First-principles data

Mg3InS4 in P4/mmm by r2SCAN+rVV10 => magnetic moment per atom 0.0 μB/atom
CuRbCs2S2 in C2/c by r2SCAN+rVV10 => magnetic moment per atom 0.0 μB/atom